Li2SnF6 [P42/mnm] / DFT (r2SCAN) / volume per atom: 11 Å³/atom
CaYCuTe2S [Cmcm] / DFT (r2SCAN) / electron Fröhlich coupling constant: 1.05 / Eb (electron polaron): 28 meV / polaron mass for electrons: 0.64 m0 / Fröhlich α (holes): 0.998 / h⁺ polaron binding energy: 27 meV / effective mass of the hole polaron: 0.58 m0
hexagonal lithium manganese borate / r2SCAN+U and HSE06 / piezoelectric stress coefficient e33 maximized over crystal orientation: 0.43 C m⁻² / longitudinal d_max: 3.3 pC/N / largest shear piezoelectric strain coefficient: 6.7 pC/N / absolute value of the hydrostatic piezoelectric modulus dh: 0.0 pC/N / longitudinal g_max: 50.1 mV m/N / max. coupling kt²: 1.4 %
AuInS2 [R-3m] / DFT (r2SCAN) (remark: without LO-TO splitting) / highest-frequency Γ mode without LO–TO splitting: 419 cm⁻¹
trivanadium tetrasulfide [C2/m], at 300 K / DFT (r2SCAN) / frequency below which phonons contribute 50% of κL: 85 cm⁻¹ / frequency below which phonons contribute 90% of κL: 175 cm⁻¹
marcasite-type ruthenium diarsenide / DFT (r2SCAN) / mean force-constant self-term for Ru: 280 N/m / mean force-constant self-term for As: 209 N/m
NiPd3S4 [P42/m], electrons / r2SCAN + SOC (remark: The undoped crystal's own electrons and holes change the coefficient by 10 μV/K or more up to 10¹⁸ per cm³ at 300 K, up to 10¹⁹ at 600 K and up to 10²⁰ at 900 K, and the second set's often at heavier doping and lower temperature too. Those values hang on the gap, and on giving electrons and holes the same relaxation time. r2SCAN usually makes a gap too narrow. HSE06 gives these bands a gap of 1.06 eV) / 600 K Seebeck coefficient when doped to 1e+18 carriers per cubic centimeter: -216 μV/K / 600 K Seebeck coefficient when doped to 1e+19 carriers per cubic centimeter: -235 μV/K / 600 K Seebeck coefficient when doped to 1e+20 carriers per cubic centimeter: -151 μV/K / 600 K Seebeck coefficient when doped to 1e+21 carriers per cubic centimeter: -74 μV/K
spinel AgIn5S8 / hybrid DFT (HSE06) / electronic dielectric constant: 6.58 / n: 2.57 / birefringence magnitude: 0.000 / below-bandgap Fresnel reflectance: 0.193 / electronic polarizability: 50.0 Å³ per formula unit